DFT results

When the (101̄0) facet of SnInPd₄Ca₂ (space group P3̄m1) (7.9 Å film) is calculated with r²SCAN (remark: doubtful), the average DOS within approximately ±0.2 eV of the Fermi level is 0.464 states/eV per atom.

We ran HSE on Te substituting for Cl in K2OsO2Cl4 (space group I4/mmm) (1 in 16) and found that its substitutional energy is 2.30 eV.

We ran GGA-PBEsol on a (010) surface slab of BaSi₂ (about 8 Å thick, with Sr for the outermost Ba) and found that its average DOS within approximately ±0.2 eV of the Fermi level is 0.533 states/eV per atom.

When a two-dimensional crystal of InBi₃Sb₂Te₉ is calculated with SCAN+rVV10 (remark: doubtful), the ionization potential (IP) is 5.28 eV.

We ran HSEsol on the (1 0 0) facet of CoNbP (space group Pnma) (12.1 Å film) (remark: doubtful: it includes the strain energy of another functional's geometry) and found that its γ_surf is 3.16 J m-2.

We ran HSE on the Sb_Bi⁰ defect in Cs₄Cu₂SbBi (space group Amm2) (32-atom cell, from the pure elements) (remark: doubtful: it includes the strain energy of another functional's geometry) and found that its energy of formation is -0.32 eV.

When CuPdBaSi (space group R3m) is calculated with GGA-PBEsol, the average DOS within approximately ±0.2 eV of the Fermi level is 0.432 states/eV per atom and the Fermi velocity averaged over the Fermi surface is 6.140 10⁵ m/s.

When a two-dimensional crystal of Zr₃S₂Se₄ (space group C2/m) (2 layers) is calculated with r²SCAN+D3(BJ) (remark: doubtful), the electron effective mass is 0.45 m0.

We ran GGA-PBEsol on TaPd5Al (space group P4/mmm) and found that its average DOS within approximately ±0.4 eV of the Fermi level is 0.460 states/eV per atom.

We ran GGA-PBEsol on GaNiV₄ (space group Cmmm) and found that its enthalpy of formation is -0.24 eV per atom.

When the (0 1 0) facet of CuPdCa₃ (space group P2₁/m) (8.3 Å film) is calculated with HSE12s+SOC (remark: doubtful: it includes the strain energy of another functional's geometry), the γ_surf is 0.67 J m-2.

When the Vac_Fe⁰ defect in HfCoFeSi₂ (space group I4̄m2) (25-atom cell) is calculated with r²SCAN, the average nearest-neighbor outward relaxation at the defect site is -0.217 Å and the max. displacement of host atoms is 0.218 Å.

We ran HSE on the (112̄0) facet of AlGa₃As₃Sb (space group R3m) (10.2 Å film) and found that its ionization potential (IP) is 5.23 eV.

When the (0 1 0) facet of Cu₂MgSiSSe₃ (space group Cm) (4.0 Å film) is calculated with HSE, the electron affinity is 2.90 eV.

When ScPtIn2 (space group Cmcm) is calculated with HSE, the average DOS within approximately ±0.2 eV of the Fermi level is 0.343 states/eV per atom.

We ran GGA-PBEsol on the S_Se defect in ZnCdMg₂Se₄ (space group I4̄2m) (1 in 16) and found that its substitutional energy is -0.29 eV.